First-principles data

AuInPd in F-43m; DFT (PBEsol); density of states within about 0.2 eV of the Fermi level: 0.441 states/eV per atom; mean Fermi velocity: 9.600 10⁵ m/s; Drude plasma energy (mean over directions): 7.466 eV; resistivity times mean free path, ρλ (mean over directions): 8.737 10⁻¹⁶ Ω m²
ReSTe in R3m, biaxially strained by +2% in the (0001) plane; r2SCAN+D3(BJ); density of states within about 0.2 eV of the Fermi level: 0.880 states/eV per atom; mean Fermi velocity: 2.569 10⁵ m/s; energy relative to the unstrained cell: 5.359 meV/atom; mean in-plane stress, positive in tension: 1.685 GPa
rock-salt CV; rSCAN; density of states within about 0.2 eV of the Fermi level: 0.543 states/eV per atom; mean Fermi velocity: 4.845 10⁵ m/s
Ge<sub>2</sub>NbSi<sub>2</sub>Ti in C2, biaxially strained by +0.8% in the (100) plane; DFT (PBEsol); density of states within about 0.2 eV of the Fermi level: 0.303 states/eV per atom